- octafluorocyclobutane adsorbed on α-quartz SiO2(0001) with 9.7 geminal silanols per nm², coverage 0.70 per nm², intact: rev-vdW-DF2//r²SCAN+rVV10 (remark: the same calculation in r2SCAN+rVV10 missed its lab check) adsorption energy (negative if bound) -0.25 eV
- CoCp(CO)2 adsorbed on Co/Si-terminated CoSi2(110): optB88-vdW//rev-vdW-DF2 (remark: the same calculation in rev-vdW-DF2 missed its lab check) adsorption energy (negative if bound) -1.82 eV, formation energy (against Co(s), CH4(g), H2O(g) and H2(g)) 7.75 eV
- SiH<sub>3</sub>Br adsorbed on Si-terminated C54 TiSi<sub>2</sub>(111) with 17.6 × 10¹⁴ atoms/cm² of predeposited Si, 1.36 nm² cell: rev-vdW-DF2 (remark: this method missed its lab check on clean surfaces; the surface itself rearranges; the layer rearranges into a lower form than its reference; the layer has a lower arrangement that the search missed; the search may have missed a lower arrangement of the layer) adsorption energy (negative if bound) -0.44 eV
- F atom adsorbed on Mo(110) at a F precoverage of 10.7 nm⁻², 1.12 nm² cell: optB88-vdW//rev-vdW-DF2 (remark: the same calculation in rev-vdW-DF2 missed its lab check on clean surfaces; the layer rearranges into a higher form than its reference, and a lower one may exist; the layer has a lower arrangement that the search missed) adsorption energy (negative if bound) -4.97 eV, change in adsorption energy from the clean surface (positive if weaker) 0.21 eV
- Al(N,N'-dimethylacetamidinate)(CH<sub>3</sub>)<sub>2</sub> fragment on Al/Co-terminated CoAl(110), Me-amd: N,N'-dimethylacetamidinate: RPBE//rev-vdW-DF2 (remark: the same calculation in rev-vdW-DF2 missed its lab check; a bond is so stretched that an adsorbate may be little more than its pieces) adsorption energy (negative if bound) 0.02 eV, formation energy (against Al(s), CH4(g), NH3(g) and H2(g)) 5.66 eV
- pyridine adsorbed on hydroxylated anatase TiO2(001), with 4.7 terminal OH per nm², coverage 0.78 per nm², intact: r²SCAN+rVV10 (remark: not checked against measurements; the real surface's reconstruction is left out) adsorption energy (negative if bound) -1.03 eV
- HF adsorbed on GaN(0001), with NH2 on three in four of the top Ga atoms and NH3 on the rest, coverage 0.95 per nm², intact: ωB97M-V//r²SCAN+rVV10 (remark: not checked against measurements; the slab has an unscreened polarization field; at best metastable, as a reacted form is lower in r2SCAN+rVV10) adsorption energy (negative if bound) -0.36 eV
- AlCl₃ on the W-ended clean WC(0001) slab, non-dissociative adsorption, θ = 1.14 nm⁻²: r²SCAN+rVV10 (remark: this method missed its lab check; counts from the monomer, though the vapour can be largely dimers; at best metastable, as a reacted form is lower in r2SCAN+rVV10) adsorption energy (negative if bound) -2.63 eV
- AlEt3 adsorbed on TiN(111), with a full layer of NH in the places of the next N, coverage 1.08 per nm², intact: vdW-DF2 (remark: not checked against measurements; an idealized termination; counts from the monomer, though the vapour can be largely dimers) adsorption energy (negative if bound) -0.57 eV
- SiClI<sub>3</sub>/PtSi(011), Si-terminated, axes b < a < c: RPBE//rev-vdW-DF2 (remark: the same calculation in rev-vdW-DF2 missed its lab check; a pose with a barely broken bond is lower; some starts fell apart, so it may be short-lived) adsorption energy (negative if bound) 0.32 eV, formation energy (against HCl(g), SiH4(g), HI(g) and H2(g)) -2.08 eV
- MeOH adsorbed on AlN(0001), with NH2 on three in four of the top Al atoms and NH3 on the rest, coverage 1.00 per nm², intact: HSE06-D3//r²SCAN+rVV10 (remark: not checked against measurements; the slab has an unscreened polarization field) adsorption energy (negative if bound) -0.41 eV
- SiF<sub>4</sub> adsorbed on the Ni/Si-terminated NiSi(111) surface: optB88-vdW//rev-vdW-DF2 (remark: the same calculation in rev-vdW-DF2 missed its lab check) adsorption energy (negative if bound) -0.30 eV, formation energy (against HF(g), SiH4(g) and H2(g)) -5.66 eV
- Ir(acac)3 on Ir(111), acac: acetylacetonate: rev-vdW-DF2 (remark: this method missed its lab check) adsorption energy (negative if bound) -2.22 eV, formation energy (against Ir(s), CH4(g), H2O(g) and H2(g)) 15.06 eV
- benzene adsorbed on bare Rh(111), coverage 1.01 per nm², intact: rev-vdW-DF2 (remark: the same calculation in r2SCAN+rVV10 missed its lab check) adsorption energy (negative if bound) -2.41 eV
- SiH4 adsorbed on bare In0.5Ga0.5As(110), coverage 0.69 per nm², intact: HSE06-D3//r²SCAN+rVV10 (remark: the same calculation in r2SCAN+rVV10 missed its lab check; the alloy is an ordered stand-in) adsorption energy (negative if bound) -0.45 eV
- TiCl<sub>4</sub> adsorbed on the clean m-ZrO<sub>2</sub>(-111) surface, coverage 0.75 per nm², intact: RPA+rSE@PBEsol//r²SCAN+rVV10 (remark: not checked against measurements) adsorption energy (negative if bound) -3.03 eV
- SiH<sub>4</sub>* on Si-terminated Mo<sub>3</sub>Si(110): r²SCAN+rVV10//rev-vdW-DF2 (remark: the same calculation in rev-vdW-DF2 missed its lab check) adsorption energy (negative if bound) -1.52 eV
- NH3 adsorbed on bare Pt(111), coverage 0.94 per nm², intact: RPA@PBEsol//r²SCAN+rVV10 (remark: this method missed its lab check) adsorption energy (negative if bound) -1.11 eV
- MeSH adsorbed on Si(100)-(2×1), with one Cl on each dimer atom, coverage 0.85 per nm², intact: ωB97M-V//r²SCAN+rVV10 (remark: not checked against measurements) adsorption energy (negative if bound) -0.24 eV
- adsorbed MoO<sub>2</sub>Cl<sub>2</sub> on unpassivated Ge(100) with a p(2×2) buckled-dimer reconstruction, coverage 0.78 per nm², intact: ωB97M-V//r²SCAN+rVV10 (remark: the same calculation in r2SCAN+rVV10 missed its lab check) adsorption energy (negative if bound) -1.58 eV
- Al(CH<sub>3</sub>)<sub>3</sub> on Al/Ni-terminated NiAl(110) with 5.3 preadsorbed CH<sub>3</sub> per nm², 0.94 nm² cell: rev-vdW-DF2 (remark: this method missed its lab check on clean surfaces) adsorption energy (negative if bound) -0.93 eV, change in adsorption energy from the clean surface (positive if weaker) -0.02 eV
- CpH adsorbed on Al-terminated γ-TiAl(110): optB88-vdW//rev-vdW-DF2 (remark: the same calculation in rev-vdW-DF2 missed its lab check) adsorption energy (negative if bound) -0.69 eV, formation energy (against CH4(g) and H2(g)) 5.29 eV
- amorphous Si<sub>3</sub>N<sub>4</sub> with 4.3 NH<sub>2</sub> and 4.3 NH per nm², with adsorbed PH<sub>3</sub>, coverage 0.86 per nm², intact: RPBE-D3//r²SCAN+rVV10 (remark: not checked against measurements; one small patch, and a learned potential made the glass; the surface is metastable, as it has a lower form) adsorption energy (negative if bound) -0.35 eV
- benzene adsorbed on Ru(0001), with a quarter layer of O in hcp hollows (2×2), coverage 0.99 per nm², intact: r²SCAN+rVV10 (remark: not checked against measurements) adsorption energy (negative if bound) -1.16 eV